Relaxed structures from a DFT study of B on Si's site next to P on Si's site in HfSiO4 (I41/amd)

They can include metastable forms, forms that only their symmetry keeps from distorting, and reference structures, such as a clean host or a free molecule. Many lattices were held, and may come from another functional. Learned potentials proposed many of the starting structures, and made any amorphous part.

A supercell with the defect (1 B, 30 Hf, 120 O, 1 P and 28 Si atoms, charge +1, net moment 1 μB), relaxed in HSE06:
180
Lattice="9.8718 3.2906 8.9562 3.2906 -9.8718 -8.9562 -3.2906 9.8718 -8.9562" pbc="T T T"
O 0.001 0.431 -16.758
Si -0.012 1.645 -15.677
O 1.236 -1.645 -15.257
O 1.204 1.647 -14.593
Hf 3.241 1.651 -14.198
O 3.283 -0.42 -13.764
O -0.01 3.72 -13.097
Si 3.299 -1.642 -12.693
Hf -0.011 1.643 -12.678
O 2.073 -4.939 -12.274
O 2.078 1.649 -12.285
O 4.507 1.636 -12.322
O 4.532 -1.673 -11.638
O 2.093 -1.645 -11.602
Si 3.287 -4.936 -11.194
Si 3.303 1.641 -11.214
Hf -0.001 4.933 -11.191
O -0.004 0.427 -10.78
O 6.587 0.438 -10.811
O 6.586 2.847 -10.799
O -0.009 2.855 -10.781
O 3.289 -6.152 -10.115
O 3.281 -3.721 -10.114
O 3.311 0.423 -10.135
O 3.306 2.85 -10.127
Hf 3.284 -8.228 -9.704
Hf 3.296 -1.652 -9.701
Si -0.004 1.642 -9.698
Si 6.59 1.648 -9.705
Hf 3.289 4.932 -9.708
O 1.209 -1.647 -9.294
O 5.374 -1.637 -9.309
O -1.215 4.942 -9.284
O 1.216 4.928 -9.288
O 5.363 4.926 -9.291
O 5.364 -4.908 -8.642
O 1.214 1.644 -8.622
O 5.374 1.636 -8.629
O 7.803 1.638 -8.627
O -1.199 8.223 -8.611
Hf 3.271 -4.936 -8.209
Si 6.584 -1.639 -8.221
Hf 3.296 1.642 -8.219
Si 0.003 4.939 -8.205
Si 6.575 4.936 -8.206
O 3.286 -7.014 -7.8
O 3.296 -2.857 -7.799
O 3.298 -0.433 -7.802
O 3.291 3.716 -7.795
O 3.291 6.141 -7.77
O 6.584 -2.853 -7.136
O 6.586 -0.431 -7.132
O -0.004 3.723 -7.125
O 6.582 3.72 -7.127
O 0.024 6.15 -7.117
O 6.554 6.146 -7.118
Hf 6.566 -4.921 -6.73
Si 3.307 -1.645 -6.717
Hf 0.002 1.649 -6.715
Hf 6.594 1.64 -6.722
Si 3.289 4.919 -6.703
Hf 0.052 8.23 -6.679
O 2.056 -4.933 -6.301
O 4.49 -4.938 -6.31
O 2.079 1.632 -6.303
O 4.51 1.635 -6.307
O 8.673 1.643 -6.306
O 2.153 8.295 -6.207
O 4.431 8.294 -6.208
O 2.091 -1.644 -5.635
O 4.512 -1.648 -5.626
O 8.658 -1.645 -5.625
O 2.08 4.91 -5.616
O 4.498 4.912 -5.613
O 8.654 4.932 -5.632
B 3.292 8.402 -5.309
Si 3.275 -4.938 -5.225
Hf 6.585 -1.647 -5.213
Si 3.296 1.617 -5.228
Si 9.89 1.642 -5.224
Hf -0.011 4.932 -5.223
Hf 6.584 4.93 -5.223
O 6.58 -6.152 -4.823
O 6.576 -3.724 -4.817
O -0.007 0.426 -4.817
O 6.588 0.429 -4.815
O 0.001 2.854 -4.812
O 6.582 2.858 -4.814
O 0.008 7.014 -4.813
O 6.574 7.01 -4.811
O 3.292 7.102 -4.334
O 3.293 9.406 -4.245
O 3.286 -3.726 -4.136
O 9.865 -3.74 -4.133
O 3.296 0.417 -4.133
O 9.882 0.43 -4.133
O 3.294 2.831 -4.137
O 9.879 2.856 -4.138
Si 6.578 -4.94 -3.736
Hf 3.312 -1.657 -3.711
Hf 9.863 -1.651 -3.715
Si -0.004 1.64 -3.731
Si 6.584 1.642 -3.74
Hf 3.286 4.856 -3.742
Si 6.578 8.228 -3.736
O 1.222 -1.64 -3.324
O 5.378 -1.64 -3.295
O 7.792 -1.64 -3.296
O 1.215 4.944 -3.32
O 5.357 4.935 -3.31
O 7.784 4.924 -3.31
O 5.366 -4.943 -2.652
O 7.792 -4.943 -2.655
O 1.214 1.639 -2.653
O 5.344 8.201 -2.682
O 5.374 1.643 -2.649
O 7.792 1.645 -2.647
O 7.782 8.23 -2.643
Hf 3.292 8.264 -2.276
Hf 9.866 -4.942 -2.237
Si 6.585 -1.645 -2.199
Hf 3.285 1.626 -2.228
Hf 9.884 1.641 -2.24
Si 6.573 4.932 -2.225
O 3.289 6.157 -1.9
O 3.315 -2.861 -1.808
O 9.85 -2.861 -1.81
O 3.318 -0.437 -1.804
O 9.851 -0.433 -1.807
O 3.287 3.724 -1.834
O 6.581 6.153 -1.15
O 6.569 10.301 -1.177
O 6.583 -2.867 -1.129
O 6.583 -0.43 -1.108
O 6.574 3.724 -1.125
Hf 6.585 1.636 -0.794
Si 3.285 4.964 -0.773
Si 3.315 -1.651 -0.718
Si 9.85 -1.648 -0.722
Hf 6.581 8.237 -0.749
O 4.504 8.236 -0.353
O 11.08 -4.935 -0.332
O 2.085 1.638 -0.341
O 4.523 1.65 -0.322
O 8.64 1.651 -0.319
O 11.068 -1.647 0.349
O 8.652 4.931 0.342
O 4.501 4.96 0.314
O 4.523 -1.641 0.386
O 8.641 -1.641 0.383
Si 3.293 1.648 0.745
Si 9.87 1.645 0.746
Hf 6.6 11.519 0.747
Hf 6.575 4.987 0.759
Hf 6.583 -1.687 0.865
O 6.582 0.491 1.231
O 6.58 2.836 1.239
O 6.574 7.025 1.159
O 6.58 9.443 1.156
O 3.295 0.442 1.838
O 9.869 0.438 1.838
O 3.282 2.867 1.821
O 9.88 2.858 1.83
P 6.582 1.659 2.234
Si 6.578 8.239 2.247
Hf 9.822 -1.644 2.274
O 5.363 4.939 2.641
O 7.787 4.941 2.649
O 5.405 1.658 3.227
O 7.758 1.659 3.228
O 7.792 8.226 3.323
Hf 9.927 1.646 3.716
Si 6.573 4.923 3.735
O 9.883 -0.423 4.149
O 6.575 3.686 4.79
Hf 6.584 1.596 5.226
O 8.663 1.637 5.593
O 8.654 4.93 6.305
Si 9.868 1.647 6.7
O 9.866 2.856 7.787
